NiNbSe4, 2D slab by LDA (VWN) → density of states within about 0.2 eV of the Fermi level 0.391 states/eV per atom
NbWSe2Te2 (space group P-6m2), -1.5% uniaxial strain along [11-20] by rev-vdW-DF2 → density of states within about 0.2 eV of the Fermi level 0.603 states/eV per atom, energy relative to the unstrained cell 2.303 meV/atom, uniaxial stress, positive in tension -1.907 GPa
WNbS2Se2 (space group P3m1), -1.5% biaxial strain in the (0001) plane by optB88-vdW → density of states within about 0.2 eV of the Fermi level 0.463 states/eV per atom
ordered Ta0.25Nb0.75C (space group C2/m), at 4.5 GPa by DFT-PBEsol → density of states within about 0.2 eV of the Fermi level 0.350 states/eV per atom
ZrNbCN (space group P4/mmm), +0.5% biaxial strain in the (001) plane by DFT-PBEsol → density of states within about 0.2 eV of the Fermi level 0.362 states/eV per atom, mean Fermi velocity 7.819 10⁵ m/s, energy relative to the unstrained cell 1.175 meV/atom, mean in-plane stress, positive in tension 3.361 GPa
ZrPdGeSi (space group Pm) by DFT-PBEsol → density of states within about 0.2 eV of the Fermi level 0.517 states/eV per atom
TaWN2 (space group P3m1), -1% uniaxial strain along [0001] by DFT-PBE → density of states within about 0.2 eV of the Fermi level 0.736 states/eV per atom, mean Fermi velocity 2.875 10⁵ m/s, energy relative to the unstrained cell 1.045 meV/atom, uniaxial stress, positive in tension -2.874 GPa
Sc3CoC4 (space group Immm), -2% uniaxial strain along [100] by DFT-PBEsol → density of states within about 0.2 eV of the Fermi level 0.388 states/eV per atom, energy relative to the unstrained cell 3.635 meV/atom, uniaxial stress, positive in tension -5.179 GPa